Computed values

(Al, Ta) co-doped monoclinic Hf0.5Zr0.5O2 (P21/c) with 3.12% Al and 3.12% Ta on the cation sites, zero pressure, one Hf15Zr15AlTaO64 SQS by r2SCAN+rVV10 → ECN of Ta 6.5, mean bond length around Ta 2.039 angstrom, ECN of O 3.4, mean bond length around O 2.123 angstrom
neutral loss of H from rearranged gaseous SbHF2⁺ yielding the fragment ion SbF2⁺ by ωB97M-V//ωB97X-D3(BJ) (remark: not checked against measurements) → dissociation energy at 0 K 2.13 eV
interstitial Cl in amorphous In-Ga-Zn oxide (In:Ga:Zn = 2:2:1), charge -1, as a chloride ion, with Cl bonded to Zn at 2.40 Å, In at 2.54 Å by r2SCAN (remark: a learned potential made the glass) → ω_max of the defect (harmonic, host fixed) 266 cm⁻¹, q_Bader of that Cl -0.68 e
monoclinic hafnium oxide, C-Lu pair (C_{O}–Lu_{Hf}), charge 0, at a 3-fold site of O, C1 symmetry, atom: the defect's C, with 1 O and 2 Hf as neighbours by r2SCAN → Einstein wavenumber ν̃_E in the stiffest direction with the remaining atoms held fixed 799 cm⁻¹, single-atom vibrational frequency along the axis of intermediate stiffness with all other atoms frozen 555 cm⁻¹, lowest vibrational wavenumber from the single-atom partial Hessian (all other atoms frozen) 371 cm⁻¹
Ga2O3 (amorphous), O atom (bonded to 3 Ga; 4.00 Å from the defect) at interstitial H (charge -1; as H on metal; nearest metals Ga at 1.6 Å, Ga at 2.4 Å, Ga at 2.6 Å, Ga at 2.9 Å and Ga at 2.9 Å) by LAK on r2SCAN geometries (remark: such values missed their lab check; a learned potential made the glass; the structure isn't a minimum in HSE06; usually not the lowest form at this charge) → ¹⁷O quadrupole coupling C_Q (eQV_zz/h) 5.84 MHz
CH2CHCCH* on Rh(211) by RPBE//rev-vdW-DF2 (remark: the same calculation in rev-vdW-DF2 missed its lab check) → chemisorption or physisorption energy (negative if bound) -2.46 eV, formation energy (reference species: CH4(g), H2(g)) 4.66 eV
pair of neutral Cr and Ir atoms in vacuum, lowest unrestricted SCF solution located by scalar-relativistic r2SCAN → S² expectation value at an internuclear distance of 0.7 Å 3.79, S² expectation value at an internuclear distance of 0.8 Å 3.78, S² expectation value at an internuclear distance of 0.9 Å 3.79, S² expectation value at an internuclear distance of 1 Å 3.79, S² expectation value at an internuclear distance of 1.1 Å 3.78, S² expectation value at an internuclear distance of 1.2 Å 3.76
gas-phase reaction AsH2Br → AsH + HBr by transition-state theory on ωB97M-V (remark: not checked against measurements; spin-contaminated; the products need a change of spin) → log10 of the high-pressure-limit rate constant in s⁻¹ at 200 °C -11.3, log10 of the high-pressure-limit rate constant in s⁻¹ at 300 °C -6.8, log10 of the high-pressure-limit rate constant in s⁻¹ at 400 °C -3.6
gaseous GeH3(NHMe), name: (methylamino)germane by binary-encounter-Bethe (BEB) theory on Hartree-Fock orbitals with an ωB97M-V threshold (remark: not checked against measurements) → total electron ionization cross section at 70 eV 9.72 Å², total electron ionization cross section at 100 eV 9.32 Å², total electron ionization cross section at 200 eV 7.22 Å², total electron ionization cross section at 500 eV 4.15 Å², total electron ionization cross section at 1000 eV 2.49 Å²
amorphous phase of Nb2O5, one H2 molecule, TS geometry at one supercell's bottleneck, ringed by 6 Nb and 6 O atoms and centred 2.03 Å from the nearest atom of the empty host, with a closest H–O contact of 2.04 Å by r2SCAN+rVV10 (remark: a learned potential made the glass) → overall charge on the molecule by Bader partitioning -0.01 e, molecular bond length 0.738 angstrom, largest atomic displacement u_max (glass atoms only) 0.28 angstrom, E_strain (glass) 0.24 eV
gas-phase dissociative electron attachment e⁻ + nPrSH → C2H5⁻ + CH2SH, parent molecule: 1-propanethiol by CCSD(T)//ωB97X-D3(BJ) (remark: not checked against measurements) → 0 K thermochemical limit for the reaction 3.72 eV
process e⁻ + Ir(OH)2 → Ir(OH)⁻ + OH (DEA, gas phase) by CCSD(T)//ωB97X-D3(BJ) (remark: not checked against measurements; a ground state's spin is unsure) → 0 K thermochemical limit for the reaction 2.63 eV
nickel monoaluminide [#221] by r2SCAN → heat of formation -0.7 eV/atom [experiment: formation enthalpy -118.4 kJ/mol (cubic, 298 K)]
the gas-phase dissociative ionization e⁻ + CH2=CHCN → C2H3⁺ + CN + 2 e⁻, parent molecule: acrylonitrile by r2SCAN-D4//ωB97X-D3(BJ) → 0 K thermochemical limit for the reaction 14.25 eV
the gas-phase ion-pair formation e⁻ + CoCp(CNMe) → CoCp⁺ + CNMe⁻ (as loosely held pieces) + e⁻, CNMe: methyl isocyanide by ωB97M-V//ωB97X-D3(BJ) (remark: not checked against measurements) → 0 K thermochemical limit for the reaction 8.81 eV
gas-phase dissociative ionization e⁻ + HfCl(OEt) → Hf(OEt)⁺ + Cl + 2 e⁻ by PBE0-D3(BJ)//ωB97X-D3(BJ) (remark: not checked against measurements; the spin-orbit correction may lower a closed shell slightly too much) → 0 K thermochemical limit for the reaction 11.17 eV
zinc-blende InP [F-43m], Ag on In's site, with the pure elements as reservoirs by HSE06 (remark: not checked against measurements) → defect formation energy E^f for a mid-gap Fermi level 2.50 eV, most stable charge state with the Fermi level at midgap -1 e, formation energy E_f of the defect with charge 0 for a Fermi level at the top of the valence band 2.89 eV, formation energy E_f of the defect with charge -1 for a Fermi level at the top of the valence band 3.21 eV, formation energy E_f of the defect with charge -2 for a Fermi level at the top of the valence band 3.95 eV
interstitial N at the coincidence interface of tetragonal MoSi2(110) with N-terminated WC-type TaN(0001), A = 0.71 nm² per solute, coincidence lattice of 4:9 surface meshes, azimuthal rotation 0.1°, TaN strained by 2.8% and 2.5% by PBEsol (remark: not checked against measurements; an idealized interface, with no sites tried inside the TaN) → ΔE_seg for the preferred segregation site, vs an interstitial site in bulk MoSi2 (<0 = bound) -3.34 eV
wurtzite gallium nitride [#186], Ge-H pair (Ge_{Ga}–H_{i}), lowest-energy structure taken separately for each charge by DD-r2SCAN (remark: the pair may not be bound; not checked against measurements) → (0/+2) defect level above the top of the valence band 2.45 eV, d(ET − EV)/dp, +2/0 level -15 meV/GPa, pressure coefficient of EC − ε(+2/0) 52 meV/GPa
second intermediate in the aqueous cleavage of the Al-O bond of Al(OH)2(H2O)-OSi(OH)3 (a cluster model of a silicate of Al) by HF with H3O⁺, 3 further explicit waters, etchant at 1 mol/L, its parts already together, a path on which the metal first binds the new group; at this point: with the bond whole and a new group other than water on the metal by ωB97M-V/SMD//B3LYP-D4 → Wiberg bond index (WBI) for the Al-O bond to the departing group 0.33, IAO-derived charge of the aluminum center 1.50 e, q_IAO(leaving O) -0.86 e, Wiberg bond index (WBI) for the new Al-F bond 0.46
acetylacetone (enol) adsorbed on a free monolayer of MoS2, with one top S in 16 missing, adsorbed as the whole molecule, 0.72 per square nanometre by ωB97M-V//r2SCAN+rVV10 (remark: not checked against measurements) → E_slab+ads − E_slab − E_ads,free -0.66 eV
gaseous SiMe(NHMe), name: methyl(methylamido)silicon by ωB97X-D3(BJ) → centre-to-ligand Si–C distance 1.907 angstrom, silicon–nitrogen distance 1.707 angstrom, C–Si–N interatomic angle 99 °
Ga-Zn-O in the amorphous phase (Ga:Zn at. ratio 2:1), Zn atom (bonded to 5 O; 2.41 Å from the defect) at interstitial H (charge -1; as a hydroxyl; nearest metals Zn at 2.4 Å, Zn at 2.5 Å, Zn at 2.6 Å, Zn at 2.8 Å and Ga at 2.8 Å) by HSE06 on r2SCAN geometries (remark: such values missed their lab check; a learned potential made the glass; metals trap two of the electrons, and in HSE06 such forms are almost never as stable as charge +1; includes a lasting rearrangement of the glass) → ⁶⁷Zn NQCC (C_Q) 18.9 MHz
alpha-quartz silica [#154], N-Sn pair (N_{O}–Sn_{Si}), charge state 0, C1 symmetry by RPBE at r2SCAN's lattice → N–Si bond length at the defect 1.730 angstrom
reaction Ti(N(CH3)2)2(Cp)* → Ti(N(CH3)2)2* + (Cp)* on Si-terminated C49-TiSi2(021) (axes a < c < b) by optB88-vdW//rev-vdW-DF2 (remark: the same calculation in rev-vdW-DF2 missed its lab check; only an estimate, as no saddle converged) → activation energy from the adsorbed reactant 1.29 eV
3C polytype of SiC (F-43m) in which gallium substitutes for 0.926% of the carbon atoms (4.5×10²⁰ dopants per cm³), periodic dopants in charge state q = 0, undoped lattice parameters from r2SCAN, w/o SOC by r2SCAN (remark: not checked against measurements) → majority-spin VB edge shift (doped − undoped), lowest split level -0.077 eV, spectral weight of the lowest level of the split valence band edge (majority spin) 85 %, change in energy with doping of the next-to-lowest level split from the top of the valence band, for majority spin 0.791 eV, spectral weight of the second-lowest majority-spin level derived from the valence-band edge 12 %
HCOOH on W(110) with one threefold-hollow O per two surface W atoms in a (2×1) arrangement, adsorbed as the whole molecule, 0.88 per square nanometre by r2SCAN+rVV10 (remark: at best metastable, as a reacted form is lower in r2SCAN+rVV10) → closest bonding distance of adsorbate O to surface W 2.12 angstrom, closest bonding distance of adsorbate C to surface W 2.18 angstrom, largest change in C-O bond length on adsorption 0.225 angstrom, largest change in O-H bond length on adsorption 0.006 angstrom, largest change in C-H bond length on adsorption -0.005 angstrom
a-SiCN:H (39 at.% H, Si36N22C28H54), one N2 molecule, most stable site in a single supercell, center 2.75 Å from the nearest unperturbed host atom, shortest guest–host distance d(N–H) = 2.65 Å, static by r2SCAN+rVV10 (remark: the glass is a bond-switching model) → overall charge on the molecule by Bader partitioning -0.03 e, molecular bond length 1.112 angstrom, largest atomic displacement u_max (glass atoms only) 0.13 angstrom, E_strain (glass) 0.01 eV
boron nitride [#216], B-site Sb (Sb_{B}), neutral charge state by r2SCAN → minimum principal value of the onsite force-constant tensor Φii of the antimony atom 34.3 eV/Å², on-site force constant of Sb along the intermediate principal axis 51.4 eV/Å², largest eigenvalue of the on-site force-constant matrix of Sb 51.4 eV/Å²
an O vacancy near the interface of monoclinic HfO2(001) on amorphous SiO2, 3.4 Å into the monoclinic HfO2 from interface 1, at a site bonded to 3 Hf by HSE06 (remark: one site in one model; this method missed its lab check) → isotropic part of the 177Hf hyperfine tensor at the atom with the largest spin, charge state +1 128.4 MHz
reduced-density amorphous InGaZnO4 (ρ = 5.24 g cm⁻³), Zn atom (bonded to 4 O at 1.91 to 2.22 Å), pristine, quenched model 6 by LAK on r2SCAN geometries (remark: such values missed their lab check; a learned potential made the glass) → ⁶⁷Zn NQCC (C_Q) 27.1 MHz
Ruddlesden-Popper-type Ba4Sn3O10, I4/mmm symmetry, relaxed to zero stress, a ≤ b along the ideal RP parent axes by LDA (remark: this method missed its lab check) → a 4.095 angstrom, lattice constant b 4.095 angstrom, lattice constant c 29.381 angstrom, cell volume per formula unit 246.40 Å³